Task: estimate the DFT-HSE06 result for a (0 0 1)-oriented CuZn$_{2}$P$_{2}$O$_{8}$ surface in P$\bar{1}$ (d$_{slab}$ = 6.1 Å).
Answer: mean nearest-neighbour distance 1.623 angstrom, film thickness (nucleus to nucleus) 4.540 angstrom and minimum interatomic distance 1.516 angstrom

Q: What does DFT-PBEsol give for the (10-10) surface of Pt3Cu in R-3m (3.9 Å film)?
A: The mean nearest-neighbour distance is 2.573 angstrom, the film thickness (nucleus to nucleus) is 3.068 angstrom and the minimum interatomic distance is 2.473 angstrom.

Q: What does DFT-r2SCAN give for a (11$\bar{2}$0)-oriented TiCu$_{2}$Al$_{4}$ surface in R3m (d$_{slab}$ = 5.6 Å)?
A: The mean nearest-neighbour distance is 2.564 angstrom, the film thickness (nucleus to nucleus) is 4.237 angstrom and the minimum interatomic distance is 2.404 angstrom.

Q: What does DFT-r2SCAN give for a (1 0 0)-oriented Ru$_{3}$Ga$_{2}$Al surface in Cmmm (d$_{slab}$ = 8.4 Å)?
A: The mean nearest-neighbour distance is 2.566 angstrom, the film thickness (nucleus to nucleus) is 6.482 angstrom and the minimum interatomic distance is 2.551 angstrom.

Task: estimate the DFT-PBEsol result for a (1 0 0)-oriented Mn$_{2}$Fe surface in C2/m (d$_{slab}$ = 4.3 Å).
Answer: mean nearest-neighbour distance 2.233 angstrom, film thickness (nucleus to nucleus) 3.073 angstrom and minimum interatomic distance 2.182 angstrom

Q: What does DFT-r2SCAN give for the (010) surface of Ti2GaSi3 in Amm2 (3.6 Å film)?
A: The mean nearest-neighbour distance is 2.454 angstrom, the film thickness (nucleus to nucleus) is 4.788 angstrom and the minimum interatomic distance is 2.331 angstrom.

Q: What does DFT-r2SCAN give for the (10-10) surface of Ti2Rh3Cu in P-3m1 (7.4 Å film)?
A: The mean nearest-neighbour distance is 2.513 angstrom, the film thickness (nucleus to nucleus) is 6.025 angstrom and the minimum interatomic distance is 2.453 angstrom.

Task: estimate the DFT-PBEsol result for a (110) film of Rh8Pt (about 11 Å thick ({100} on the underlying cubic axes), with Au for the outermost Rh).
Answer: mean nearest-neighbour distance 2.657 angstrom, distance between the outermost atomic planes 9.874 angstrom and distance from a substituent to the closest unsubstituted atom of the slab 2.835 angstrom

Q: What does DFT-r2SCAN give for a (1 0 0)-oriented BaPd$_{2}$Ag$_{4}$ surface in I4/mmm (d$_{slab}$ = 10.5 Å)?
A: The mean nearest-neighbour distance is 2.790 angstrom, the film thickness (nucleus to nucleus) is 9.896 angstrom and the minimum interatomic distance is 2.645 angstrom.

Q: What does DFT-r2SCAN give for a (0 0 1)-oriented CoNi$_{2}$Sn$_{4}$ surface in C2/m (d$_{slab}$ = 5.0 Å)?
A: The mean nearest-neighbour distance is 2.534 angstrom, the film thickness (nucleus to nucleus) is 2.779 angstrom and the minimum interatomic distance is 2.525 angstrom.

Q: What does DFT-PBEsol give for a (001) film of Sr$_{2}$TcO$_{4}$ (~13 Å thick, outermost Sr replaced by Ca)?
A: The mean nearest-neighbour distance is 2.126 angstrom, the distance between the outermost atomic planes is 10.54 angstrom and the distance from a substituent to the closest unsubstituted atom of the slab is 2.571 angstrom.

Task: estimate the DFT-r2SCAN result for a (1 0 1)-oriented Nb$_{8}$Au surface in I4/mmm (d$_{slab}$ = 12.7 Å).
Answer: mean nearest-neighbour distance 2.745 angstrom, film thickness (nucleus to nucleus) 11.28 angstrom and minimum interatomic distance 2.611 angstrom

Q: What does DFT-HSE06 give for a (0 1 0)-oriented Cs$_{3}$IrF$_{6}$ surface in C2/m (d$_{slab}$ = 6.4 Å)?
A: The mean nearest-neighbour distance is 2.270 angstrom, the film thickness (nucleus to nucleus) is 5.054 angstrom and the minimum interatomic distance is 1.995 angstrom.

Task: estimate the DFT-r2SCAN result for a (1 1 0)-oriented Ta$_{8}$Sn surface in I4/mmm (d$_{slab}$ = 13.9 Å).
Answer: mean nearest-neighbour distance 2.821 angstrom, film thickness (nucleus to nucleus) 11.50 angstrom and minimum interatomic distance 2.751 angstrom

Q: What does DFT-PBEsol give for a (100) film of Mn$_{2}$Hg$_{5}$ (~10 Å thick, outermost Hg replaced by Cd)?
A: The mean nearest-neighbour distance is 2.809 angstrom, the distance between the outermost atomic planes is 9.029 angstrom and the distance from a substituent to the closest unsubstituted atom of the slab is 2.785 angstrom.

Task: estimate the DFT-r2SCAN result for a (0 0 1)-oriented Ta$_{5}$Ru$_{6}$Cu surface in Immm (d$_{slab}$ = 6.6 Å).
Answer: mean nearest-neighbour distance 2.614 angstrom, film thickness (nucleus to nucleus) 4.587 angstrom and minimum interatomic distance 2.589 angstrom

Q: What does DFT-r2SCAN give for a (010)-oriented surface of Al2GaInN4 in C2/m, No. 12 (4.5-Å-thick slab)?
A: The mean nearest-neighbour distance is 2.028 angstrom, the film thickness (nucleus to nucleus) is 3.397 angstrom and the minimum interatomic distance is 1.936 angstrom.

Task: estimate the DFT-PBEsol result for a (10-10) film of RuB (~12 Å thick, outermost B replaced by C).
Answer: mean nearest-neighbour distance 2.125 angstrom, distance between the outermost atomic planes 10.92 angstrom and distance from a substituent to the closest unsubstituted atom of the slab 2.039 angstrom

Q: What does DFT-r2SCAN give for the (100) surface of SrPd2Sb2 in P4/nmm (11.6 Å film)?
A: The mean nearest-neighbour distance is 2.769 angstrom, the film thickness (nucleus to nucleus) is 9.794 angstrom and the minimum interatomic distance is 2.584 angstrom.

Q: What does DFT-r2SCAN give for a (1 0 0)-oriented Ti$_{3}$Pd$_{7}$ surface in C2/m (d$_{slab}$ = 20.6 Å)?
A: The mean nearest-neighbour distance is 2.641 angstrom, the film thickness (nucleus to nucleus) is 19.07 angstrom and the minimum interatomic distance is 2.477 angstrom.

Task: estimate the DFT-r2SCAN result for a (10$\bar{1}$0)-oriented NiAs-type NiPo surface (d$_{slab}$ = 10.8 Å).
Answer: mean nearest-neighbour distance 2.665 angstrom, film thickness (nucleus to nucleus) 9.517 angstrom and minimum interatomic distance 2.577 angstrom

Q: What does DFT-r2SCAN give for the (100) surface of Zr2AgAl2 in P4/mbm (16.6 Å film)?
A: The mean nearest-neighbour distance is 2.689 angstrom, the film thickness (nucleus to nucleus) is 15.53 angstrom and the minimum interatomic distance is 2.557 angstrom.

Task: estimate the DFT-r2SCAN result for a (0 0 1)-oriented TiNb$_{5}$Mo$_{6}$ surface in Immm (d$_{slab}$ = 6.8 Å).
Answer: mean nearest-neighbour distance 2.739 angstrom, film thickness (nucleus to nucleus) 4.496 angstrom and minimum interatomic distance 2.724 angstrom

Q: What does DFT-r2SCAN give for a (1 1 0)-oriented IrRh surface in Pmmn (d$_{slab}$ = 4.4 Å)?
A: The mean nearest-neighbour distance is 2.613 angstrom, the film thickness (nucleus to nucleus) is 2.197 angstrom and the minimum interatomic distance is 2.584 angstrom.

Q: What does DFT-r2SCAN give for a (1 0 0)-oriented YTiNbIr$_{2}$ surface in I$\bar{4}$m2 (d$_{slab}$ = 6.5 Å)?
A: The mean nearest-neighbour distance is 2.602 angstrom, the film thickness (nucleus to nucleus) is 4.409 angstrom and the minimum interatomic distance is 2.384 angstrom.

Q: What does DFT-r2SCAN give for a (11$\bar{2}$0)-oriented LaYPS surface in R3m (d$_{slab}$ = 6.1 Å)?
A: The mean nearest-neighbour distance is 2.791 angstrom, the film thickness (nucleus to nucleus) is 4.217 angstrom and the minimum interatomic distance is 2.709 angstrom.

Q: What does DFT-r2SCAN give for a (1 1 0)-oriented HfTi$_{3}$Si$_{4}$ surface in Pmc2$_{1}$ (d$_{slab}$ = 8.3 Å)?
A: The mean nearest-neighbour distance is 2.468 angstrom, the film thickness (nucleus to nucleus) is 7.386 angstrom and the minimum interatomic distance is 2.360 angstrom.

Task: estimate the DFT-r2SCAN result for a (1 0 0)-oriented CrRu$_{2}$ surface in C2/m (d$_{slab}$ = 18.5 Å).
Answer: mean nearest-neighbour distance 2.514 angstrom, film thickness (nucleus to nucleus) 17.01 angstrom and minimum interatomic distance 2.427 angstrom

Q: What does DFT-r2SCAN give for the (11-20) surface of SnC in R-3m (5.3 Å film)?
A: The mean nearest-neighbour distance is 1.793 angstrom, the film thickness (nucleus to nucleus) is 4.120 angstrom and the minimum interatomic distance is 1.276 angstrom.

Task: estimate the DFT-r2SCAN result for a (1 1 0)-oriented RhCu$_{4}$Zn$_{5}$ surface in P4/mmm (d$_{slab}$ = 6.3 Å).
Answer: mean nearest-neighbour distance 2.513 angstrom, film thickness (nucleus to nucleus) 4.399 angstrom and minimum interatomic distance 2.475 angstrom

Task: estimate the DFT-r2SCAN result for a (1 1 0)-oriented TaMn$_{2}$Ge surface in Fm$\bar{3}$m (d$_{slab}$ = 6.2 Å).
Answer: mean nearest-neighbour distance 2.616 angstrom, film thickness (nucleus to nucleus) 4.434 angstrom and minimum interatomic distance 2.558 angstrom

Task: estimate the DFT-r2SCAN result for Mg2Pd2Ag3Au9 in C2 (remark: doubtful: the k-mesh, or the interpolation on it, may be too coarse).
Answer: mean nearest-neighbour distance 2.832 angstrom, lattice parameter a 5.693 angstrom, b 16.81 angstrom and c-axis lattice parameter 5.700 angstrom